{"formula": "Si vacancy with added 2 H near the interface of nitrided SiO2 on 4H-SiC(11-20)", "case": "interface 1, 2.2 Å inside the 4H-SiC", "xc": "HSE06", "remark": "one site in one model; the passivant doesn't stay bonded at the defect; the defect moves or rebonds away from this site; its rebonding leaves an atom further out short of a bond; its depth differs with its charge", "total spin moment in charge state +4 [μ_B]": 0.00}